Simulation summary

[r2SCAN] ZrMoSi in #139: volumetric mass density = 6.936 g/cm^3, ⟨dNN⟩ = 2.696 Å, unit-cell parameter a = 3.787 Å, lattice constant c = 14.37 Å, average nearest-neighbor distance at the 8-coordinate Mo site = 2.674 Å
[r2SCAN] PdPtB in #8: volumetric mass density = 13.38 g/cm^3, ⟨dNN⟩ = 2.121 Å, unit-cell parameter a = 8.993 Å, b-axis lattice constant = 6.431 Å, lattice constant c = 6.993 Å, β (conventional cell) = 129.9 °
[r2SCAN] TiNiCu2 in #216: volumetric mass density = 7.907 g/cm^3, ⟨dNN⟩ = 2.516 Å, unit-cell parameter a = 5.812 Å, shortest interatomic distance involving Ni = 2.516 Å
[r2SCAN] Y3La3Ta2O14 in #5: volumetric mass density = 6.704 g/cm^3, ⟨dNN⟩ = 2.119 Å, unit-cell parameter a = 10.74 Å, b-axis lattice constant = 7.669 Å, lattice constant c = 7.634 Å, β (conventional cell) = 90.02 °
[r2SCAN] Cu7Sb in #225: volumetric mass density = 9.136 g/cm^3, ⟨dNN⟩ = 2.631 Å, unit-cell parameter a = 7.441 Å, average nearest-neighbor distance at the 12-coordinate Sb site = 2.631 Å
[HSE06] InGa4AlSb6 in #25: volumetric mass density = 5.314 g/cm^3, ⟨dNN⟩ = 2.679 Å, unit-cell parameter a = 4.392 Å, b-axis lattice constant = 4.395 Å, lattice constant c = 18.64 Å, average nearest-neighbor distance at the 4-coordinate Sb site = 2.691 Å
[PBEsol] NbRh2Al6 in Fmmm: volumetric mass density = 5.778 g/cm^3, ⟨dNN⟩ = 2.587 Å, unit-cell parameter a = 4.488 Å, b-axis lattice constant = 8.700 Å, lattice constant c = 13.56 Å, average nearest-neighbor distance at the 14-coordinate Rh site = 2.836 Å
[r2SCAN] Mn3Cu2Ag3 in #71: volumetric mass density = 8.373 g/cm^3, ⟨dNN⟩ = 2.687 Å, unit-cell parameter a = 3.888 Å, b-axis lattice constant = 3.987 Å, lattice constant c = 15.75 Å, average nearest-neighbor distance at the 12-coordinate Ag site = 2.810 Å
[PBEsol] Cu2CaGeTe4 in #5: volumetric mass density = 5.200 g/cm^3, ⟨dNN⟩ = 2.633 Å
[PBEsol] TiFeNiZn in #216: volumetric mass density = 7.949 g/cm^3, ⟨dNN⟩ = 2.491 Å, unit-cell parameter a = 5.752 Å, average nearest-neighbor distance at the 8-coordinate Zn site = 2.491 Å
[r2SCAN] FeCo2Ga in #225, -0.8% biaxial strain in the (001) plane: volumetric mass density = 8.934 g/cm^3, ⟨dNN⟩ = 2.450 Å, minimum distance from Fe to its nearest neighbors = 2.450 Å, maximum first-shell Fe–neighbour separation r_max = 2.450 Å, out-of-plane strain ε⊥ for the (001) orientation = 0.972 %
[r2SCAN] Ca2AlGaN2 in I-4m2: volumetric mass density = 3.549 g/cm^3, ⟨dNN⟩ = 2.027 Å, unit-cell parameter a = 7.110 Å, lattice constant c = 15.17 Å
[r2SCAN] La3RhTe2 in #139: volumetric mass density = 6.626 g/cm^3, ⟨dNN⟩ = 2.954 Å, unit-cell parameter a = 4.550 Å, lattice constant c = 18.76 Å, average nearest-neighbor distance at the 6-coordinate Te site = 3.304 Å
[PBEsol] Cr3Ge in Fm-3m: volumetric mass density = 7.968 g/cm^3, ⟨dNN⟩ = 2.492 Å, unit-cell parameter a = 5.755 Å, average nearest-neighbor distance at the 12-coordinate Cr site = 2.620 Å [experimental value: Cr3Ge (cubic, Pm-3n): density = 7.28 g/cm³]
[r2SCAN] In2AlBN4 in Amm2: volumetric mass density = 5.838 g/cm^3, ⟨dNN⟩ = 1.807 Å, unit-cell parameter a = 3.182 Å, b-axis lattice constant = 6.242 Å, lattice constant c = 9.266 Å, average distance from the N site to its first coordination shell = 1.839 Å
[HSE06] K5HCl4 in #166: volumetric mass density = 1.849 g/cm^3, ⟨dNN⟩ = 3.105 Å, unit-cell parameter a = 4.410 Å, lattice constant c = 54.10 Å, average nearest-neighbor distance at the 6-coordinate Cl site = 3.154 Å
[r2SCAN] SrBF5 in Pmn21: volumetric mass density = 3.884 g/cm^3, ⟨dNN⟩ = 1.724 Å, unit-cell parameter a = 4.839 Å, b-axis lattice constant = 8.124 Å, lattice constant c = 4.207 Å, average nearest-neighbor distance at the 11-coordinate Sr site = 2.671 Å
[r2SCAN] In4SiS3 in #47: volumetric mass density = 5.507 g/cm^3, ⟨dNN⟩ = 2.727 Å
[HSE06] SrCaLa2Ag2S6 in #6: volumetric mass density = 4.603 g/cm^3, ⟨dNN⟩ = 2.705 Å, unit-cell parameter a = 8.413 Å, b-axis lattice constant = 4.012 Å, lattice constant c = 8.879 Å, β (conventional cell) = 101.7 °
[r2SCAN] TiW2Ga3 in #65: volumetric mass density = 11.33 g/cm^3, ⟨dNN⟩ = 2.676 Å, unit-cell parameter a = 4.337 Å, b-axis lattice constant = 10.03 Å, lattice constant c = 4.212 Å, average nearest-neighbor distance at the 12-coordinate W site = 2.813 Å
[r2SCAN] SnSi5 in C222: volumetric mass density = 3.228 g/cm^3, ⟨dNN⟩ = 2.403 Å, unit-cell parameter a = 5.617 Å, b-axis lattice constant = 16.85 Å, lattice constant c = 5.635 Å, average nearest-neighbor distance at the 4-coordinate Sn site = 2.549 Å
[r2SCAN] Cr4AgZnO8 in #216: volumetric mass density = 5.593 g/cm^3, ⟨dNN⟩ = 1.982 Å, unit-cell parameter a = 8.457 Å, average nearest-neighbor distance at the 4-coordinate O site = 2.007 Å
[r2SCAN] Zn3PbTe4 in Pm-3m: volumetric mass density = 7.136 g/cm^3, ⟨dNN⟩ = 2.984 Å, unit-cell parameter a = 5.969 Å, average nearest-neighbor distance at the 6-coordinate Zn site = 2.984 Å
[r2SCAN] FeSi-type CrSi, +1.5% biaxial strain in the (110) plane: volumetric mass density = 5.506 g/cm^3, ⟨dNN⟩ = 2.297 Å, minimum distance from Cr to its nearest neighbors = 2.286 Å, maximum first-shell Cr–neighbour separation r_max = 2.844 Å, out-of-plane strain ε⊥ for the (110) orientation = -0.953 % [experimental value: unstrained CrSi (cubic, P213): density = 5.43 g/cm³ (theoretical density)]